Calculated properties

## Cs2NaSb (P63/mmc)
r2SCANh results
net spin moment: 0.00 μ_B/atom